Calculated properties

DFT (r2SCAN) run on FeTi₄S₈ (No. 12), neutral Fe monovacancy, Fe-rich finished: formation energy before geometry optimization = 0.70 eV, change in net magnetisation = -2 Bohr magnetons
r²SCAN with HSE06 band edges run on InAlP₂ (No. 115), P interstitial, in the growth that favours it most finished: ΔEf(q = +3) with the Fermi energy at the VBM = 1.87 eV, ΔEf(q = +2) with the Fermi energy at the VBM = 2.21 eV, ΔEf(q = +1) with the Fermi energy at the VBM = 1.86 eV, ΔEf(q = 0) with the Fermi energy at the VBM = 2.91 eV, ΔEf(q = -1) with the Fermi energy at the VBM = 4.26 eV
DFT (r2SCAN) run on Fe₅Si₃ (No. 193), (101̄1) facet, Fe termination above FeSi finished: surface relaxation Δz of the outer Fe atoms (relative to the slab center, outward positive) = -0.61 Å
r²SCAN with HSE06 band edges run on MgHgO₂ (No. 166), F on the O site finished: 0–0 transition energy for hole capture starting from charge state 0 = 2.02 eV, Franck-Condon shift dFC for capture of a hole by a center of charge 0 = 0.68 eV, average vibrational quantum for hole capture by a center of charge 0 = 46 meV, Huang–Rhys factor (lower bound) for hole capture in the 0 charge state = 14.8, classical activation energy for non-radiative capture of a hole by the defect with charge 0 = 0.67 eV, vertical emission energy for radiative hole capture by the 0 state = 1.35 eV
r²SCAN with HSE06 band edges run on Dy2ZnS4 (Pnma), Mg on Dy's site, site 4a at 0 0 0, in the growth that favours it most finished: formation energy for EF in the middle of the band gap = 0.11 eV
r²SCAN+rVV10 run on AgAl4Se7 (Pmn21) finished: atomic volume = 27.6 A^3/atom
DFT (r2SCAN) run on scheelite-type LuVO4 (I41/a), neutral Lu vacancy, Lu-rich finished: formation energy before geometry optimization = 16.48 eV, change in net magnetisation = 1 Bohr magnetons
HSE06 on a learned potential's paths run on YSc₃O₆ (No. 206), vacancy-mediated O self-diffusion, ion charge: -2, path: the easiest finished: migration barrier = 0.66 eV
DFT (r2SCAN) run on Cu₂Ga₂TeSe₃ (No. 5), (110) facet, Te termination above Ga and, on the other side, Cu termination above Se finished: average surface formation energy = 0.44 J m-2, isotropic part of the mean tensile surface stress = 0.2 N/m
r²SCAN+rVV10 with HSE06 band edges run on Cd₄SeS₃ (No. 31), Cd monovacancy, site 2a at 0 0.16 0, in the growth that favours it most (remark: further charges may be stable) finished: ΔEf(q = +4) with the Fermi energy at the VBM = 1.97 eV, ΔEf(q = +3) with the Fermi energy at the VBM = 1.63 eV, ΔEf(q = +2) with the Fermi energy at the VBM = 1.41 eV, ΔEf(q = 0) with the Fermi energy at the VBM = 2.66 eV, ΔEf(q = -1) with the Fermi energy at the VBM = 3.22 eV, ΔEf(q = -2) with the Fermi energy at the VBM = 4.30 eV
r²SCAN with HSE06 band edges run on Na2Se3 (Pnma), Cl on Se's site, site 4c at 0.25 0.25 0.84, in the growth that favours it most (remark: further charges may be stable) finished: ΔEf(q = +1) with the Fermi energy at the VBM = 0.89 eV, ΔEf(q = -1) with the Fermi energy at the VBM = 1.69 eV
r²SCAN+rVV10 run on CuCd₂GaTe₄ (No. 121), (110) facet, CuGaTe₂ termination above Cd₂Te₂, from the bulk band edges finished: CBM depth below vacuum = 4.31 eV